Relaxed structures from a DFT study of an O vacancy near the interface of nitrided SiO2 on the polar faces of 4H-SiC

They can include metastable forms and reference structures, such as a clean host or a free molecule. Learned potentials proposed many of the starting structures, and made any amorphous part.

A reaction's end (C83H4N13O61Si122, charge +1), relaxed in HSE06:
283
Lattice="11.0972 0 0 -0.4268 11.089 0 -0.4669 -0.38 26.8402" pbc="T T T"
C 7.991 0.697 0.564
C 2.032 2.058 0.733
C 3.29 7.289 0.707
C 0.207 7.943 0.698
C 10.131 2.936 0.822
C 6.338 6.516 0.769
C 1.216 5.057 0.887
N 8.376 8.785 0.913
N 5.407 9.564 0.894
N 10.547 10.968 0.922
N 5.009 1.375 0.95
N 7.098 3.606 0.996
N 4.196 4.282 0.998
N 9.25 5.822 1.032
N 2.453 10.247 0.965
Si 9.733 1.131 1.329
Si 5.028 7.853 1.307
Si 1.994 8.548 1.349
Si 10.048 9.285 1.315
Si 7.105 10.005 1.277
Si 1.58 0.321 1.38
Si 6.684 1.901 1.371
Si 3.763 2.587 1.385
Si 0.767 3.33 1.445
Si 2.948 5.514 1.445
Si 8.048 7.075 1.423
Si 4.142 10.756 1.386
Si 8.777 4.134 1.453
Si 5.844 4.776 1.456
Si -0.159 6.247 1.487
C 9.686 1.132 3.231
C 4.994 7.773 3.218
C 1.994 8.495 3.245
C 10.128 9.237 3.226
C 7.131 10.028 3.203
C 1.581 0.377 3.268
C 6.713 1.855 3.26
C 3.715 2.59 3.278
C 0.749 3.332 3.31
C 8.833 4.087 3.318
C 5.858 4.828 3.321
C 2.884 5.564 3.312
C -0.118 6.287 3.337
C 7.98 7.056 3.296
C 4.144 10.732 3.27
Si 6.279 0.139 3.891
Si 3.289 0.869 3.905
Si 0.302 1.603 3.897
Si 8.409 2.351 3.901
Si 5.429 3.088 3.91
Si 2.456 3.828 3.925
Si 10.55 4.559 3.934
Si 7.559 5.328 3.934
Si 4.585 6.063 3.918
Si 1.593 6.786 3.92
Si 9.691 7.537 3.916
Si 6.7 8.298 3.872
Si 3.711 9.005 3.876
Si 0.724 9.737 3.884
Si 8.84 10.485 3.857
C 6.278 0.137 5.792
C 3.292 0.873 5.798
C 0.302 1.607 5.788
C 8.414 2.35 5.794
C 5.435 3.093 5.799
C 2.45 3.834 5.808
C 10.551 4.568 5.813
C 7.559 5.325 5.814
C 4.582 6.063 5.804
C 1.59 6.791 5.809
C 9.689 7.537 5.803
C 6.696 8.283 5.78
C 3.712 9.004 5.784
C 0.729 9.736 5.782
C 8.838 10.479 5.764
Si 1.583 0.37 6.4
Si 9.691 1.109 6.395
Si 6.709 1.859 6.418
Si 3.73 2.6 6.413
Si 0.738 3.335 6.41
Si 8.835 4.084 6.407
Si 5.854 4.824 6.423
Si 2.878 5.563 6.417
Si -0.126 6.304 6.411
Si 7.98 7.051 6.419
Si 4.996 7.785 6.42
Si 2.01 8.514 6.424
Si 10.119 9.258 6.412
Si 7.13 9.999 6.408
Si 4.143 10.729 6.415
C 1.587 0.367 8.283
C 9.691 1.105 8.277
C 6.708 1.863 8.311
C 3.736 2.605 8.295
C 0.739 3.338 8.296
C 8.829 4.09 8.283
C 5.85 4.823 8.314
C 2.881 5.564 8.299
C -0.131 6.311 8.291
C 7.982 7.047 8.315
C 4.995 7.78 8.315
C 2.008 8.514 8.325
C 10.121 9.263 8.309
C 7.129 9.996 8.305
C 4.141 10.729 8.315
Si -0.114 -0.102 8.929
Si 7.988 0.631 8.93
Si 4.999 1.368 8.936
Si 2.038 2.08 8.883
Si 10.095 2.839 8.86
Si 7.132 3.594 8.93
Si 4.147 4.329 8.945
Si 1.166 5.098 8.884
Si 9.269 5.807 8.924
Si 6.274 6.548 8.939
Si 0.294 8.025 8.944
Si 8.414 8.775 8.934
Si 5.422 9.498 8.943
Si 3.29 7.282 8.952
Si 2.432 10.238 8.951
C 2.048 2.072 10.749
C 10.089 2.838 10.712
C -0.106 -0.091 10.838
C 7.99 0.637 10.831
C 4.993 1.37 10.835
C 7.138 3.6 10.827
C 1.168 5.111 10.75
C 9.272 5.804 10.83
C 6.277 6.548 10.84
C 8.416 8.783 10.833
C 5.415 9.487 10.847
C 4.15 4.332 10.859
C 3.282 7.275 10.863
C 0.282 8.023 10.858
C 2.424 10.234 10.868
Si 0.735 3.337 11.136
Si 9.71 1.147 11.427
Si 6.701 1.876 11.433
Si 8.865 4.064 11.418
Si 7.992 7.051 11.422
Si 7.12 10.004 11.446
Si 1.591 0.402 11.495
Si 3.706 2.604 11.458
Si 5.868 4.825 11.471
Si 2.849 5.545 11.479
Si -0.119 6.281 11.465
Si 4.988 7.756 11.485
Si 1.988 8.501 11.476
Si 10.12 9.288 11.46
Si 4.142 10.731 11.456
C 0.74 3.332 12.866
C 9.729 1.176 13.33
C 6.684 1.889 13.306
C 8.905 4.049 13.34
C 8.004 7.061 13.3
C 7.111 10.013 13.338
C 4.138 10.718 13.35
C 3.687 2.622 13.374
C 5.912 4.836 13.398
C 2.828 5.508 13.424
C -0.128 6.26 13.432
C 4.971 7.724 13.414
C 1.971 8.493 13.372
C 10.115 9.321 13.379
C 1.591 0.429 13.497
Si 6.257 0.167 13.94
Si 0.353 1.849 13.89
Si 8.406 2.356 13.915
Si 2.212 3.747 13.881
Si -0.38 4.388 13.862
Si 7.675 5.327 13.893
Si 9.688 7.59 13.912
Si 3.693 8.991 13.919
Si 8.803 10.563 13.935
Si 3.338 0.897 14.004
Si 5.423 3.129 13.987
Si 1.57 6.738 14.048
Si 6.699 8.27 13.955
Si 4.555 5.965 14.053
Si 0.72 9.756 14.051
C 0.715 3.338 15.185
H 6.728 8.244 15.441
O 8.042 5.433 15.53
O 3.646 0.973 15.628
O 8.397 2.193 15.557
O 3.503 8.942 15.551
O 8.557 10.738 15.574
N 6.306 0.417 15.683
N 5.379 3.107 15.749
O 4.545 5.675 15.696
N 9.53 7.803 15.652
N 1.619 6.804 15.843
N 0.744 9.433 15.808
Si 7.927 0.758 16.184
Si 5.063 1.469 16.288
H 0.705 3.302 16.276
Si 2.142 8.461 16.261
Si 8.886 6.457 16.399
Si 5.013 4.492 16.729
H 10.405 5.554 16.695
Si -0.603 8.817 16.697
Si 0.685 6.323 17.194
O 6.15 5.185 17.679
O -0.046 7.66 17.715
O 7.921 0.868 17.762
O 8.255 6.752 17.798
O 2.521 8.381 17.804
O 9.803 9.72 17.828
O 4.914 1.522 17.902
O 3.941 3.938 17.85
O 1.103 5.634 18.599
Si 6.865 6.329 18.554
O 5.979 7.669 18.693
O 0.268 0.684 18.848
Si 4.005 2.581 18.758
O 2.521 1.977 18.943
Si 10.013 10.494 19.235
Si 7.612 0.373 19.26
Si 2.444 8.846 19.341
O 6.016 10.332 19.289
O 2.046 10.408 19.337
Si 1.722 0.742 19.567
Si 5.527 8.84 19.731
O 8.983 -0.278 19.768
O 7.431 5.781 19.944
O 3.932 8.757 19.936
O 7.406 1.711 20.13
O 10.119 6.183 20.117
Si 0.651 6.364 20.052
O 1.404 7.818 20.06
O 4.613 2.779 20.227
O -0.373 9.834 20.567
O 8.92 3.856 20.849
Si 8.793 5.479 20.775
O 6.194 8.468 21.14
O 1.445 0.864 21.166
Si 7.904 2.68 21.339
O 1.174 5.659 21.405
Si 5.12 2.603 21.752
Si 0.218 10.694 21.841
O 6.54 3.375 21.882
O 5.442 1.069 22.176
O 8.566 6.087 22.235
O 7.629 10.393 22.161
O 8.626 1.815 22.498
Si 6.612 9.198 22.506
O 10.531 0.076 22.769
O 3.985 3.116 22.757
O 1.263 9.923 22.805
Si 8.97 0.317 23.011
Si 1.286 5.771 23.018
O 5.337 9.814 23.266
O 7.336 8.128 23.422
O 1.837 4.358 23.53
Si 7.728 6.581 23.508
O 2.33 6.913 23.461
Si 5.291 0.234 23.556
O 6.4 5.68 23.694
O -0.102 6.104 23.757
O 3.731 0.21 23.883
Si 3.185 3.655 24.043
Si 2.038 10.359 24.171
O 8.617 0.001 24.572
O 4.582 7.307 24.669
O 6.147 0.863 24.796
O 4.192 4.676 24.783
Si 5.287 5.856 24.841
O 8.641 6.534 24.816
Si 2.99 7.519 24.798
O 2.561 9.05 24.93
O 1.513 0.136 25.135
O 2.646 2.534 25.073
Si 10.123 6.043 25.121
O -0.046 2.165 25.233
O 8.284 2.351 25.365
Si 7.609 0.856 25.529
O 9.974 4.465 25.49
Si 1.428 1.654 25.698
Si 9.739 2.906 25.846
O 2.551 6.714 26.142
O -0.295 7.135 26.146
O 6.098 5.878 26.228
H 0.789 4.682 26.638

A reaction's end (C83H4N13O61Si122, charge +1), relaxed in HSE06:
283
Lattice="11.0972 0 0 -0.4268 11.089 0 -0.4669 -0.38 26.8402" pbc="T T T"
C 7.991 0.694 0.561
C 2.03 2.056 0.735
C 3.287 7.286 0.709
C 0.203 7.939 0.695
C 10.129 2.934 0.821
C 6.336 6.514 0.77
N 5.007 1.372 0.95
C 1.214 5.054 0.886
N 8.373 8.781 0.912
N 5.405 9.561 0.894
N 10.545 10.965 0.922
N 7.095 3.603 0.996
N 4.194 4.279 0.999
N 9.247 5.819 1.032
N 2.45 10.244 0.966
Si 9.731 1.128 1.328
Si 5.025 7.85 1.306
Si 1.991 8.545 1.349
Si 10.045 9.282 1.314
Si 7.103 10.002 1.275
Si 1.578 0.318 1.379
Si 6.682 1.897 1.368
Si 3.76 2.584 1.385
Si 0.765 3.327 1.445
Si 2.945 5.511 1.445
Si 8.046 7.072 1.423
Si 4.139 10.753 1.385
Si 8.774 4.131 1.452
Si 5.842 4.773 1.456
Si -0.162 6.244 1.485
C 9.684 1.128 3.23
C 4.992 7.769 3.218
C 1.991 8.492 3.245
C 10.126 9.234 3.226
C 7.128 10.025 3.202
C 1.578 0.374 3.268
C 6.711 1.851 3.259
C 3.713 2.587 3.278
C 0.746 3.329 3.31
C 8.831 4.083 3.318
C 5.856 4.824 3.321
C 2.882 5.56 3.312
C -0.12 6.283 3.336
C 7.977 7.053 3.296
C 4.141 10.729 3.27
Si 6.276 0.136 3.89
Si 3.287 0.865 3.904
Si 0.3 1.6 3.895
Si 8.407 2.347 3.9
Si 5.427 3.085 3.909
Si 2.454 3.825 3.924
Si 10.547 4.556 3.933
Si 7.556 5.324 3.933
Si 4.583 6.059 3.917
Si 1.59 6.782 3.919
Si 9.688 7.534 3.915
Si 6.697 8.294 3.871
Si 3.708 9.001 3.876
Si 0.721 9.734 3.883
Si 8.837 10.482 3.855
C 6.275 0.133 5.792
C 3.29 0.87 5.798
C 0.3 1.602 5.787
C 8.411 2.346 5.793
C 5.433 3.089 5.799
C 2.449 3.83 5.808
C 10.549 4.564 5.812
C 7.557 5.321 5.813
C 4.58 6.06 5.804
C 1.588 6.787 5.809
C 9.687 7.533 5.802
C 6.693 8.279 5.78
C 3.71 9 5.784
C 0.726 9.732 5.782
C 8.835 10.475 5.762
Si 1.582 0.366 6.398
Si 9.689 1.105 6.392
Si 6.706 1.855 6.418
Si 3.729 2.597 6.414
Si 0.737 3.33 6.408
Si 8.832 4.079 6.405
Si 5.851 4.82 6.422
Si 2.877 5.559 6.417
Si -0.128 6.3 6.409
Si 7.977 7.047 6.417
Si 4.994 7.781 6.42
Si 2.008 8.51 6.423
Si 10.116 9.255 6.41
Si 7.128 9.995 6.407
Si 4.141 10.725 6.414
C 1.586 0.362 8.281
C 9.689 1.1 8.274
C 6.705 1.859 8.311
C 3.735 2.602 8.297
C 0.738 3.333 8.293
C 8.826 4.084 8.281
C 5.848 4.819 8.314
C 2.881 5.56 8.3
C -0.133 6.305 8.289
C 7.979 7.043 8.314
C 4.992 7.775 8.316
C 2.006 8.509 8.324
C 10.118 9.258 8.307
C 7.126 9.991 8.305
C 4.139 10.724 8.316
Si -0.115 -0.106 8.924
Si 7.986 0.627 8.928
Si 4.997 1.363 8.938
Si 2.038 2.076 8.883
Si 10.094 2.833 8.855
Si 7.128 3.589 8.93
Si 4.147 4.325 8.95
Si 1.166 5.091 8.88
Si 9.265 5.801 8.919
Si 6.27 6.543 8.939
Si 0.292 8.021 8.939
Si 8.411 8.769 8.932
Si 5.419 9.493 8.943
Si 3.287 7.278 8.953
Si 2.43 10.234 8.951
C 2.05 2.067 10.748
C 10.089 2.831 10.706
C 1.169 5.103 10.744
C -0.106 -0.094 10.832
C 7.988 0.632 10.828
C 4.991 1.363 10.838
C 7.135 3.594 10.827
C 9.266 5.797 10.825
C 6.271 6.542 10.842
C 8.413 8.776 10.834
C 5.411 9.482 10.848
C 4.153 4.329 10.868
C 3.278 7.271 10.867
C 0.278 8.018 10.851
C 2.422 10.229 10.869
Si 0.735 3.33 11.133
Si 9.709 1.142 11.421
Si 6.698 1.87 11.434
Si 8.863 4.054 11.411
Si -0.121 6.271 11.447
Si 7.983 7.041 11.418
Si 10.12 9.288 11.448
Si 7.116 10 11.444
Si 1.592 0.398 11.495
Si 3.707 2.6 11.463
Si 5.875 4.821 11.487
Si 2.846 5.541 11.482
Si 4.984 7.752 11.489
Si 1.981 8.498 11.477
Si 4.138 10.724 11.461
C 0.742 3.326 12.862
C 9.73 1.167 13.323
C 6.682 1.882 13.306
C 8.909 4.03 13.32
C 7.983 7.051 13.306
C 7.107 10.009 13.333
C 3.689 2.619 13.379
C 5.93 4.836 13.423
C 2.825 5.504 13.426
C -0.139 6.252 13.402
C 4.967 7.719 13.418
C 1.957 8.488 13.374
C 10.111 9.319 13.371
C 4.133 10.708 13.359
C 1.592 0.428 13.498
Si 9.66 7.582 13.823
Si 6.254 0.161 13.943
Si 0.352 1.845 13.888
Si 8.407 2.345 13.908
Si 2.21 3.742 13.883
Si -0.385 4.377 13.854
Si 7.716 5.31 13.941
Si 3.68 8.977 13.926
Si 8.798 10.559 13.925
Si 3.341 0.894 14.013
Si 5.428 3.127 13.994
Si 1.561 6.729 14.046
Si 6.69 8.271 13.962
Si 4.555 5.96 14.059
Si 0.721 9.762 14.062
C 0.709 3.334 15.181
H 6.762 8.254 15.445
O 8.412 2.17 15.548
O 8.241 5.382 15.526
H -0.326 7.363 15.506
O 3.477 8.887 15.549
O 3.658 0.972 15.635
N 9.779 7.693 15.631
O 8.564 10.707 15.571
N 6.314 0.409 15.686
O 4.515 5.669 15.697
N 5.39 3.107 15.754
N 1.494 6.811 15.843
N 0.755 9.478 15.836
Si 7.937 0.741 16.183
Si 5.076 1.47 16.295
H 0.691 3.305 16.272
Si 2.119 8.424 16.29
Si 9.225 6.197 16.518
Si 5.032 4.503 16.729
Si -0.565 8.905 16.781
Si 0.484 6.247 17.208
O 6.191 5.224 17.619
O 8.299 6.808 17.667
O 7.947 0.865 17.759
O 0.012 7.74 17.758
O 2.572 8.376 17.809
O 4.941 1.527 17.91
O 3.982 3.949 17.868
O 9.738 9.764 17.858
Si 6.941 6.384 18.456
O 1.059 5.634 18.608
O 6.046 7.718 18.64
O 0.312 0.675 18.839
Si 4.034 2.588 18.766
O 2.554 1.969 18.941
Si 7.625 0.416 19.27
Si 2.489 8.831 19.345
O 2.081 10.394 19.348
O 6.051 10.357 19.304
Si 10.016 10.535 19.267
Si 1.764 0.73 19.568
Si 5.577 8.847 19.712
O 9.01 -0.176 19.815
O 7.485 5.817 19.853
O 3.984 8.752 19.93
O 7.394 1.766 20.113
O 10.133 6.237 20.141
Si 0.67 6.373 20.058
O 1.455 7.812 20.082
O 4.625 2.793 20.239
O -0.368 9.841 20.574
O 8.921 3.894 20.85
Si 8.797 5.519 20.753
O 6.249 8.463 21.117
O 1.473 0.859 21.165
Si 7.907 2.717 21.335
O 1.182 5.651 21.409
Si 5.128 2.623 21.763
Si 0.231 10.703 21.846
O 6.544 3.402 21.895
O 5.452 1.089 22.18
O 8.526 6.122 22.208
O 7.64 10.4 22.165
O 8.626 1.832 22.482
Si 6.622 9.202 22.492
O 10.542 0.107 22.76
O 3.987 3.128 22.765
O 1.261 9.922 22.814
Si 8.978 0.337 23.003
Si 1.284 5.771 23.019
O 5.326 9.816 23.223
O 7.32 8.143 23.441
Si 5.293 0.233 23.545
O 1.832 4.361 23.545
Si 7.713 6.595 23.501
O 2.325 6.916 23.467
O 6.388 5.69 23.693
O -0.109 6.103 23.75
O 3.734 0.21 23.879
Si 3.183 3.66 24.051
Si 2.042 10.361 24.175
O 8.634 0.018 24.566
O 4.576 7.312 24.684
O 6.152 0.843 24.792
O 4.187 4.681 24.796
Si 5.283 5.861 24.847
O 8.635 6.529 24.803
Si 2.984 7.521 24.804
O 2.562 9.054 24.938
O 1.516 0.139 25.138
O 2.648 2.534 25.079
Si 10.117 6.043 25.114
O -0.048 2.167 25.234
O 8.278 2.356 25.367
Si 7.613 0.855 25.525
O 9.971 4.467 25.491
Si 1.427 1.656 25.699
Si 9.736 2.907 25.845
O 2.539 6.714 26.145
O -0.304 7.134 26.142
O 6.102 5.878 26.23
H 0.786 4.68 26.637
